Simulation summary

DFT (r2SCAN) run on Ti4TaC4 (titanium tantalum carbide) [I4/m, tetragonal], nickel interstitial finished: binding energy of one added Ni atom = -2.18 eV, volume that one added Ni atom takes up = 9.1 Å³, change of the cell's net moment with one Ni atom added = 0.00 μB
r²SCANh run on BaMg8Zn15S24 (barium magnesium zinc sulfide) [P1, triclinic] finished: formation energy = -1.26 eV per atom
HSE06 with independent particles run on Cd2HgSSe2 [Cmc2_1, orthorhombic], wavelength: 589 finished: electronic permittivity by independent particles on HSE06's bands = 6.13
DFT (r2SCAN) run on Hf4GaC3 [P63/mmc] finished: elongation of the equilibrium shape = 1.14, flatness of the equilibrium shape = 1, mean surface energy of the equilibrium shape = 2.29 J/m², formation energy of a 5 nm particle = -0.717 eV per atom, sphericity of the equilibrium shape = 0.91
hybrid DFT (HSE06) run on SrBi2Ta2O9 [I4/mmm] finished: calculated band gap = 3.50 eV; vs measured: SrBi2Ta2O9 (Cmc21): band gap = 3.94 eV (photoconductivity)
a learned potential, on slabs that it relaxed and DFT didn't run on Y2IrO6 (yttrium iridium oxide) [P2_12_12_1, orthorhombic] finished: mean surface energy of the equilibrium shape, from slabs that a learned potential relaxed and DFT didn't = 1.181 J/m², share of the equilibrium shape on its main form of face, from slabs that a learned potential relaxed and DFT didn't = 35 %, flatness of the equilibrium shape, from slabs that a learned potential relaxed and DFT didn't = 1.03, elongation of the equilibrium shape, from slabs that a learned potential relaxed and DFT didn't = 1.12, sphericity of the equilibrium shape, from slabs that a learned potential relaxed and DFT didn't = 0.93
DFT (r2SCAN) run on Na2AgSb (sodium silver antimonide) [Cmcm, orthorhombic], neutral silver monovacancy, Ag-rich finished: formation energy = 1.12 eV
DFT (r2SCAN) run on intermetallic PrPd3Au2 [P6/mmm, hexagonal] finished: bulk modulus = 137 GPa